Ca$_3$HoMn$_4$O$_{12}$ in #6 by PBE+U (remark: 4f levels left out) -> calculated lowest unoccupied minus highest occupied band energy on the Brillouin-zone sampling grid (can exceed the band gap, 0 if smaller than 0.1 eV) 0.00 eV
wurtzite MgTe in P63mc, -3% biaxial strain in the (10-10) plane by DFT-PBE -> effective mass of electrons 0.17 mₑ